hybrid DFT (HSE06) run on AcNp2O8 (C2/m, monoclinic) finished: largest sphere-integrated Np moment magnitude = 0.49 μB